Simulation summary

Calculations on the reaction CH3O3S* + H2 → MeSO3H + H* at a full inhibitor layer of methanesulfonic acid (bound by MeSO3H + OH* → CH3SO3* + H2O; 3.6 per nm²) on non-crystalline Al2O3 with 7.2 surface OH groups per square nanometer (A = 1.11 nm² per cell) with optB88-vdW//r2SCAN+rVV10 (remark: r2SCAN+rVV10 missed its lab check on layers' densities and losses; one patch of a glass that a learned potential made; the reference surface relaxed to a lower form; the slab has a lower form) yield an E(adsorbed products) − E(separated reactants) of 1.47 eV, a ΔE_rxn (separated reactants → separated products) of 2.76 eV and an E_des of the gaseous product of 1.28 eV.